{"formula": "intermetallic Y₅Zn₂Ga", "sg": "#140", "xc": "DFT-r2SCAN", "V/N [Å^3/atom]": 25.7}
{"formula": "NaAuPaTe3", "sg": "P21/m", "xc": "r2SCAN+rVV10", "V/N [Å^3/atom]": 30.5}